formula	case	functional	remark	stable charge state across the a-InGaZn₄O₇ band gap [e]
O vacancy near the amorphous Al₂O₃/amorphous InGaZn₄O₇ interface	5.2 Å from interface 1 in a-Al₂O₃, coordinated by 3 Al	TASK	one site in one model; shallow levels aren't counted; a nearby site is lower; a lower state of another sort isn't counted; includes a wider rearrangement of the stack; a lower structure may be missing	2
O vacancy near the amorphous HfO₂/amorphous InGaZn₄O₇ interface	distance to interface 2 = 2.0 Å, in a-InGaZn₄O₇, nearest neighbors 1 × Ga, 1 × In, 2 × Zn	r²SCAN	one site in one model; shallow levels aren't counted; the defect moves or rebonds away from this site; includes a wider rearrangement of the stack; a lower structure may be missing	2